Ni2RhAl in P4/mmm by hybrid DFT (HSE06) (remark: doubtful: it relaxed to a cell whose proportions differ from the given one's by over 8%) -> D(E) averaged from about 0.2 eV below to about 0.2 eV above EF 0.315 states/eV per atom, spin polarization around the Fermi energy -42.12 %, largest atomic spin magnetic moment 0.882 Bohr magnetons